DFT results

## Sn2SSe3 (P3m1), on the lattice of W2SSe3
r2SCAN-L results
mean density of states in a window of roughly ±0.2 eV centred on E_F: 0.540 states/eV per atom

## ZnCuPt2 (I4/mmm, #139)
DFT (PBEsol) results
remark: without LO-TO splitting
maximum zone-center phonon frequency (no LO-TO splitting): 225 cm⁻¹

## C26H18N4Ni (Cmc21), at 1 GPa
optB88-vdW results
theoretical band-gap energy: 1.32 eV

## Ag14RuCo (Cmmm, #65)
DFT (PBEsol) results
density: 10.76 g/cm3
mean nearest-neighbour distance: 2.790 Å
lattice parameter along the a axis: 5.755 Å
unit-cell parameter b: 15.54 Å
unit-cell edge length c: 5.760 Å
Ru-site bond length averaged over the 12 nearest neighbours: 2.817 Å

## TaW6Co (P4/mmm)
r2SCAN+rVV10 results
volume per atom: 15.5 Å3/atom

## Ti2Zr2S7Se (Cm, #8), P = 4 GPa
MACE-MPA-0 (machine-learned potential) results
volume per atom: 20.7 Å3/atom

## Li3UO4 (P2/c)
hybrid DFT (HSE06) results
largest atomic spin magnetic moment: 0.844 Bohr magnetons

## Cu4Au2Pt (Cmmm, #65)
DFT (r2SCAN) results
mean density of states in a window of roughly ±0.2 eV centred on E_F: 0.309 states/eV per atom